First-principles data

BeCd4Te5 in Imm2 was studied in GGA-PBEsol (remark: without LO-TO splitting), where its highest Γ-point phonon frequency equals 440 cm^-1. A Pb substitutional on Sc in thortveitite-type Sc₂Ge₂O₇ in C2/m, monoclinic (on 1 of 6 sublattice sites) was studied in optB88-vdW (remark: doubtful: it includes the strain energy of another functional's geometry), where its substitution energy equals 6.85 eV. Within HSE, a (010)-oriented slab of Tl₂Se₅ (thickness of about 12 Å, with substitution of the outermost Se by Te) is found to have a calculated smallest direct gap of 0.883 eV. TaW₂Sn in Ama2, orthorhombic was studied in GGA-PBEsol, where its cell volume per atom equals 16.9 Å^3/atom. NaIn2GaI4 in P2/m was studied in sX-LDA, where its calculated largest gap near EF equals 1.515 eV and its calculated energy of the lowest unoccupied state relative to the highest occupied state equals 1.515 eV. Within HISS, an Ir substitutional on Co in ZrTaCo₄ in F4̄3m, cubic (on 1 of 16 sublattice sites) is found to have an electronic density of states near the Fermi level (within about 0.4 eV) of 0.406 states/eV per atom, a spin polarization P close to the Fermi level of 46.50 %, a net spin magnetisation per cell of 20 Bohr magnetons and a largest atomic spin magnetic moment of 1.982 Bohr magnetons. Within r²SCAN, Ag₄Al₃ in I4/mmm, tetragonal (remark: doubtful) is found to have an electronic density of states near the Fermi level (within about 0.2 eV) of 0.246 states/eV per atom. Within optPBE-vdW, an As substitutional on S (next to 4 Cd) in Cd₄ZnS₅ in I4̄, tetragonal (on 1 of 15 sublattice sites) is found to have a net spin magnetisation per cell of 0.968 Bohr magnetons and a largest atomic spin magnetic moment of 0.222 Bohr magnetons. A neutral Pb antisite on the Sn site in Mg₂PbSnSe₄ in Pmm2, orthorhombic (supercell size: 32 atoms, reference: pure elements) was studied in PET-OMat-S (machine-learned potential), where its defect formation enthalpy ΔHf equals -0.26 eV. Within PBEsol+DMFT, MnTa₂S₆ in C2/m, monoclinic is found to have a largest local d moment surviving at long times in the paramagnet of 1.421 Bohr magnetons, an instantaneous d-shell moment (maximum over sites) of 2.148 Bohr magnetons and a mass enhancement factor of 2.892. Within TM, P substituting for S in GdTlS2 in R-3m (25% P) (remark: doubtful) is found to have a net spin magnetisation per cell of 14.02 Bohr magnetons and a largest atomic spin magnetic moment of 6.762 Bohr magnetons. Within HLE17, the (110) facet of BaIrP in Cmce, orthorhombic (9.1 Å slab) (remark: doubtful) is found to have a work function φ of 3.36 eV. Within rev-vdW-DF2, a 2D slab of TeS₂ in C2, monoclinic (number of layers: 1) (remark: doubtful: it relaxed to a cell whose proportions differ from the given one's by over 8%) is found to have an effective mass of electrons of 0.43 mₑ. V2MoRu3 in P4/mmm was studied in GGA-PBEsol, where its ΔEf equals -0.12 eV/atom. A neutral Sb vacancy defect in Ba₂Mg₄Sn₃Sb in P4̄m2, tetragonal (supercell size: 40 atoms, reference: pure elements) was studied in HSE (remark: doubtful: it includes the strain energy of another functional's geometry), where its defect formation enthalpy ΔHf equals 1.52 eV. The (010) facet of RhCu₅ in C2/m, monoclinic (3.6 Å slab) was studied in GAM, where its work function φ equals 4.59 eV. Within LDA, LaZnSi in P6̄m2, hexagonal is found to have an electronic density of states near the Fermi level (within about 0.4 eV) of 0.668 states/eV per atom. A sheet of Mo3S3SeTe2 in Cm (1 layer) was studied in r2SCAN+D3(BJ), where its hole effective mass mh* harmonically averaged over directions equals 6.304 mₑ. Within r2SCAN+rVV10, a Si substitutional on Cr in C15 NbCr₂ (on 1 of 16 sublattice sites) is found to have an electronic density of states near the Fermi level (within about 0.4 eV) of 0.878 states/eV per atom. Cs₂Ti₂TeSe₃ in P1, triclinic was studied in GGA-PBEsol, where its VRH shear modulus G equals 6.39 GPa, its Hill-averaged Young's modulus equals 16.68 GPa, its maximum zone-centre vibrational frequency of the computational cell equals 353.2 cm^-1, its largest atomic spin magnetic moment equals 0.805 Bohr magnetons, its mixing energy relative to CsTiTe₂ and CsTiSe₂ in the C2/c structure equals 2.441 meV atom⁻¹ and its ν (Hill average) equals 0.305. An As substitutional on Sn in antifluorite Ca₂Sn (on 1 of 8 sublattice sites) was studied in HSE (remark: doubtful: the k-mesh, or the interpolation on it, may be too coarse), where its calculated largest gap near EF equals 0.853 eV, its net spin magnetisation per cell equals 0.250 Bohr magnetons and its largest atomic spin magnetic moment equals 0.009 Bohr magnetons. When undoped Ca2Sn (PbCl2 type, Pnma) is measured, the band gap is 0.9 eV. Within TM, a neutral La vacancy defect in LaNb₂Al₄ in I4/mmm, tetragonal (28 atoms per supercell) is found to have an electronic density of states near the Fermi level (within about 0.4 eV) of 0.698 states/eV per atom. The (001) facet of scheelite-type LiScF₄ (7.5 Å slab) was studied in HSE12s, where its ionization potential equals 11.38 eV. Within r²SCAN, the (112̄0) facet of Co₃Cu₄ in R3m, rhombohedral (6.2 Å slab) is found to have a surface energy per unit area of 2.12 J/m². Within SOGGA, a Nb substitutional on Hf in HfTiAg₂ in P4mm, tetragonal (on 1 of 8 sublattice sites) is found to have an electronic density of states near the Fermi level (within about 0.4 eV) of 0.571 states/eV per atom. Y₄Zr₃O₁₂ in P1̄, triclinic was studied in r2SCAN+rVV10, where its calculated energy gap equals 4.67 eV. The (110) facet of ZrAu₂Ga in Fm3̄m, cubic (4.6 Å slab) was studied in r²SCAN, where its work function φ equals 4.30 eV. A 2D slab of ZrS₃ in P2₁/m, monoclinic (number of layers: 1) was studied in LDA, where its electron affinity equals 4.99 eV. A neutral Se vacancy defect in Zn₄S₂SeTe in P4̄m2, tetragonal (32 atoms per supercell) was studied in HSE, where its calculated largest gap near EF equals 2.154 eV and its calculated energy of the lowest unoccupied state relative to the highest occupied state equals 2.154 eV. A (001)-oriented slab of Hf₄VC₅ (~11 Å thick ({100} of the parent cubic lattice), outermost C replaced by Si) was studied in HSE, where its work function φ equals 4.26 eV. Within GGA-PBEsol, CoNiSnSb in Pmma, orthorhombic is found to have a ΔEf of -0.23 eV/atom. Within r2SCAN+SOC, Sc6Sn2Si in P-62m is found to have an electronic density of states near the Fermi level (within about 0.2 eV) of 1.155 states/eV per atom.